DFT results

According to r2SCAN+rVV10, CO adsorbed on a bare TaC(100) slab (adsorbed as the whole molecule, 0.78 per square nanometre) has a surface deformation energy of 0.25 eV, an adsorbate contribution to the deformation energy of 0.02 eV, an E_int between the deformed adsorbate and surface of -1.54 eV, a nonlocal correlation contribution to the adsorption energy (dispersion) of -0.13 eV, a change in zero-point vibrational energy on adsorption of 0.07 eV and a top harmonic vibrational wavenumber of the adsorbate of 2034 cm⁻¹.

According to r2SCAN ΔSCF, an Al atom (bonded to 1 O at 1.86 Å and 7 Ti at 2.79 to 3.07 Å; bonded to the added O; in the electrode's outer plane) at interstitial O (1.9 Å into the monoclinic HfO2(001) from the electrode's outer plane) in a stack of monoclinic HfO2(001) film with Ti3AlC(001) top and bottom electrodes (remark: atoms' shifts narrowly missed their lab check; one small model of the interface; the stack's own moments are left out) has a Fermi-level-referenced Al 2p binding energy (calibrated with one measured line) of 72.87 eV.

According to optB88-vdW//rev-vdW-DF2, the Br-transfer step from adsorbed SiBrCH3 to the W(110) surface, SiBrCH3* → SiCH3* + Br* (remark: not checked against measurements) has a ΔE_rxn (species adsorbed separately) of -4.02 eV.

According to HSE06 hybrid DFT, a nearest-neighbor Ge_Zr–Ge_Zr pair in monoclinic zirconia (space group P21/c) (charge +1, spin 1/2, about Ci symmetry, nucleus: Zr with 7 O at 2.04 to 2.29 Å, 4.81 Å from the atom with the most spin, mean of 2 alike) (remark: the isotropic part lacks core polarization) has a ⁹¹Zr dipolar hyperfine term T (A∥ = a_iso + 2T) of -0.02 MHz.

At the r2SCAN on HSE06 geometries level, Sr on Hf's site next to W on Hf's site in monoclinic HfO2 (space group P21/c) (charge -2, spin 1, about C1 symmetry, nucleus: Hf with 7 O at 2.06 to 2.26 Å, 3.4 Å from the atom with the most spin) shows a Voronoi spin population of the atom of 0.005 electrons.

According to DFT-LDA, wurtzite-structure GaN containing 6.25 at.% magnesium and 2.08 at.% tungsten relative to total cations (unstressed, one Ga44Mg3WN48 SQS, uniform polarity inversion across the flat-layer hexagonal state) (remark: not checked against measurements) has a polarisation switching barrier of 406.0 meV per formula unit, a ΔE(reversed − initial), same dopant site occupancy of -3.1 meV per formula unit and a ferroelectric polarization P_s along c, half of the total reversal 2P_s of 134.7 μC cm⁻².

At the HSE06 hybrid DFT level, the Ag_Si defect in quartz (silica) (space group P3221) (net spin moment: 1 μB for charge -2, 0 μB for charge -3, metastable defect configuration for charge -3) (remark: an unsure charge correction; such values missed their lab check) shows a reorganisation energy λ for q = -2, starting at the q = -3 equilibrium geometry of 1.76 eV and a reorganisation energy λ for q = -3, starting at the q = -2 equilibrium geometry of 1.47 eV.

According to RPBE on r2SCAN geometries, the Ru_Ti defect in orthorhombic titanium disilicide (TiSi2) (space group Cmcm) (chemical potentials bounded by the elemental phases or spontaneous vacancy formation, competing compounds not considered) (remark: not checked against measurements) has a solution energy of Ru under Ti-rich conditions, relative to bulk Ru of 1.61 eV and a solution energy of Ru under Si-rich conditions, relative to bulk Ru of 0.24 eV.

According to DFT (PBEsol), Eu:HfO2 in the antipolar Pbca phase, 12.5 cation% Eu, with compensating V_O on 3.12% of O sites (σ = 0, single SQS configuration, Hf28Eu4O62) (remark: not checked against measurements) has an energy relative to the polar orthorhombic Pca2_1 phase of -1.9 meV per formula unit.

According to r2SCAN meta-GGA, an O atom (bonded to 3 Ga at 1.83 to 1.89 Å) (the highest in coupling of 3 such) in amorphous Ga2O3 (defect-free, quenched sample 6) (remark: such values missed their lab check; a learned potential made the glass) has a ¹⁷O NMR quadrupolar coupling parameter C_Q of 6.76 MHz and an asymmetry η_Q of the quadrupole coupling tensor of 0.20.

At the r2SCAN meta-GGA level, a NH2-treated Si dangling bond (N3 back-bonded) near the Si3N4/GaN interface on the polar faces (N-face (000-1) GaN/a-Si3N4 interface 2, 1.0 Å into the Si3N4) (remark: one site in one model; the site was built around H, so may be tight; a lower structure may be missing; not checked against measurements) shows a binding energy (positive if bound) relative to a free NH2 radical, charge 0 before and after of 4.29 eV, a ΔE_b (positive if bound) vs. free •NH2, E_F = (E_VBM + E_CBM)/2 of GaN of 3.10 eV and an E_b(NH2) relative to the isolated NH2 radical, E_b > 0 if bound, E_F = E_C of GaN of 4.28 eV.

At the HSE06 ΔSCF on r2SCAN geometries level, an O atom (neighbours Ga at 1.87 Å (which has 4 O), Ga at 1.89 Å (4 O), Zn at 2.10 Å (4 O); 2.52 Å from the defect) at an O vacancy with one H 3.9 Å away (charge -1; as H on metal; the missing O was bonded to 2 Ga and 1 Zn; the metals nearest to the vacant site are Zn at 1.2 Å, Ga at 1.8 Å, Ga at 2.2 Å, Zn at 3.1 Å and Zn at 3.6 Å) in amorphous InGaZnO_x (In/Ga/Zn molar ratio 1/3/2) (remark: not checked against measurements; a learned potential made the glass; metals trap two of the electrons, and in HSE06 such forms are almost never as stable as charge +1; includes a lasting rearrangement of the glass; without the cell's charged background, about 0.2 eV higher per unit of positive charge) shows an oxygen 1s core-level binding energy minus its mean value in the film without defects of 0.20 eV.

According to LAK on r2SCAN geometries, a Ga atom (bonded to 5 O; 3.64 Å from the defect) (the lower in coupling of 2 such) at interstitial H (charge +1; as a hydroxyl; nearest metals Ga at 2.4 Å, Ga at 2.4 Å, Ga at 2.8 Å, Zn at 2.9 Å and Ga at 3.0 Å) in amorphous InGaZnO_x (In/Ga/Zn molar ratio 1/4/1) (remark: such values missed their lab check; a learned potential made the glass) has a ⁷¹Ga quadrupolar coupling constant C_Q of -18.5 MHz.

According to optB86b-vdW, an antiparallel bilayer of GaSe-type AlS on PtS2 in AbC AccA stacking (sites lettered from the bottom, anions in capitals, strained to a common lattice) (remark: not checked against measurements) has a valence band maximum with respect to the top-surface vacuum level of -5.999 eV and an energy of the conduction band bottom with the top-side vacuum level set to zero of -4.488 eV.

According to optB86b-vdW on r2SCAN geometries, dissolved V in NbC (space group Fm-3m) (rich limits set by the pure elements or spontaneous vacancies, ignoring other compounds) (remark: not checked against measurements; this route is in doubt) has a Q_int (equilibrium, Nb-rich, from the most stable site) of 7.86 eV and a Q_int (equilibrium, C-rich, from the most stable site) of 7.99 eV.

At the LDA on r2SCAN+rVV10 geometries level, a Pca2_1 Hf0.5Zr0.5O2(111) ferroelectric capacitor with Ir(111) electrodes under short-circuit boundary conditions (6 cation planes thick, ordered alloy, fcc Ir strained to fit the film, abrupt single-domain model, polarization counted from cubic fluorite, with 1/2 O added for each outermost cation at its top interface, at the top electrode) (remark: the same calculation in r2SCAN+rVV10 missed its lab check; includes any change in the interface's bonding) shows an electron barrier with polarization pointing away from the electrode minus that with it pointing toward the electrode of 0.24 eV.